Q: What does HSE06 on r²SCAN geometries give for an O atom (bonded to 3 In and 1 Zn; 2.80 Å from the defect) at an O vacancy holding two H (charge +2; as one H on metal and a hydroxyl; the missing O was bonded to 3 In and 1 Ga; nearest metals In at 2.1 Å, In at 2.2 Å, Ga at 2.3 Å, In at 2.4 Å and Ga at 3.4 Å) in amorphous form of InGaZnO4 (remark: such values missed their lab check; a learned potential made the glass; the sign means little, as η is near 1)?
A: The NQCC C_Q for ¹⁷O is 1.13 MHz.

Task: estimate the B3LYP-D4/C-PCM with 12 explicit outer waters result for aqueous [BiCl5(H2O)]²⁻ (octahedral, singlet) (remark: a species may have a lower form).
Answer: mean Bi–Cl bond distance 2.763 angstrom, average Bi–Ow bond distance 2.515 angstrom, count of donated hydrogen bonds to outer-sphere water 2 and count of accepted hydrogen bonds from outer-sphere water 10

Q: What does PBE0-D3(BJ) give for gaseous SnCl4(py) (py: pyridine)?
A: The permanent dipole moment is 8.61 D, the ε_HOMO is -8.38 eV, the computed ε_LUMO − ε_HOMO is 5.93 eV, the zero-point vibrational energy (ZPVE) is 252.9 kJ/mol, the molar entropy under standard conditions of pressure, 298 K is 491 J/(mol K) and the strongest IR band position (harmonic) is 376 1/cm.

Task: estimate the r²SCAN+rVV10 result for O-adsorbed W(110) (θ = 4.7 O/nm², initially adsorbate-free surface) (0.85 nm² cell) (remark: this method missed its lab check on level shifts).
Answer: work function (WF) 4.94 eV and work function shift with respect to the unmodified surface 0.01 eV